## non-crystalline InGaZnO4 formed by cooling at 3 kelvin per picosecond, O atom (bonded to 4 In; 2.65 Å from the defect) at an O vacancy holding one H (charge -1; as H on metal; the missing O was bonded to 2 In and 1 Zn; nearest metals Zn at 1.4 Å, Ga at 1.5 Å, In at 2.4 Å, Zn at 2.9 Å and Zn at 3.5 Å)
LAK on r2SCAN geometries results
remark: such values missed their lab check; a learned potential made the glass; metals trap two of the electrons, and in HSE06 such forms are almost never as stable as charge +1
¹⁷O quadrupolar coupling constant C_Q: -2.23 MHz